Calculated properties

| Crystal | Case | Theory | Remark | Work function φ [eV] |
|---|---|---|---|---|
| GeSb2SeTe3 | neutral Ge monovacancy (V_Ge) in a sheet, supercell size: 28 atoms | WC | doubtful | 5.16 |